DFT results

- ordered K0.5Na0.5CuTe0.5Se0.5 (P3m1, no. 156), 1 + 1 superlattice: HSE06 theoretical Eg 0.9 eV
- ordered ZnSi0.5Ge0.5P2 (Pc, no. 7), 2 + 2 superlattice: LDA theoretical Eg 0.0 eV
- Ba2SbSnP (P2_1/m, no. 11): HSE06 theoretical Eg 0.2 eV
- Ag4SiGeS2Te4 (Cm), 2 + 2 superlattice: HSE06 theoretical Eg 0.9 eV
- Ti3Zn (Pm-3m, no. 221): LDA theoretical Eg 0.0 eV
- HfMoTa2O8 (P2/m, no. 10), 2 + 2 superlattice: r2SCAN+D3(BJ) theoretical Eg 0.0 eV
- YNi2SiGe (P4/nmm, no. 129), 1 + 1 superlattice: PBEsol theoretical Eg 0.0 eV
- InGaV2O8 (P-1), 2 + 2 superlattice: LDA theoretical Eg 1.8 eV